rSCAN gives Co substituting for Fe (site 1 of 3) in YFe3 in R-3m (11.1% Co) a mean density of states in a window of roughly ±0.4 eV centred on EF of 0.678 states/eV per atom, a spin polarization near the Fermi level of -48.99 %, a net spin magnetisation per cell of 18 Bohr magnetons and a largest single-site spin moment (m_max) of 2.548 Bohr magnetons.
r2SCAN+SOC predicts that V substituting for Nb (next to 6 N) in Nb3CN2 in Amm2 (16.7% V) (remark: doubtful: the average over energy may be far from the value at the Fermi level itself, and can even change the other way) has a mean density of states in a window of roughly ±0.4 eV centred on EF of 0.426 states/eV per atom.